compound, symmetry, system, method, remark, result
orthorhombic Ni2PrCaO6, Pmn21, "bands: r2scan, kelvin: 600", "r2SCAN+DMFT on the frontier bands at 600 K, paramagnetic", 4f levels left out, "paramagnetic DMFT energy gap in a low-energy model of the frontier bands 0.0 eV; effective mass enhancement m*/mb (DFT+DMFT, frontier-band model) 1.2"
pyrochlore V2Lu2O7, Fd-3m, "bands: r2scan, kelvin: 300", "r2SCAN+DMFT on the frontier bands at 300 K, paramagnetic", -, paramagnetic DMFT energy gap in a low-energy model of the frontier bands 1.97 eV; persistent local magnetic moment along one axis in the paramagnetic state (frontier-band DMFT) 1 Bohr magnetons
cubic Mo2MgO4, Fd-3m, "bands: r2scan, kelvin: 600", "r2SCAN+DMFT on the frontier bands at 600 K, paramagnetic", -, paramagnetic DMFT energy gap in a low-energy model of the frontier bands 2.4 eV; persistent local magnetic moment along one axis in the paramagnetic state (frontier-band DMFT) 2.9 Bohr magnetons
bilayer ruthenate Ru2Ca3O7, -, "bands: r2scan, kelvin: 600", "r2SCAN+DMFT on the frontier bands at 600 K, paramagnetic", -, paramagnetic DMFT energy gap in a low-energy model of the frontier bands 0.0 eV; persistent local magnetic moment along one axis in the paramagnetic state (frontier-band DMFT) 1.9 Bohr magnetons
orthorhombic CrF5, Pbcm, "bands: r2scan, kelvin: 600", "r2SCAN+DMFT on the frontier bands at 600 K, paramagnetic", -, paramagnetic DMFT energy gap in a low-energy model of the frontier bands 5.0 eV; persistent local magnetic moment along one axis in the paramagnetic state (frontier-band DMFT) 1 Bohr magnetons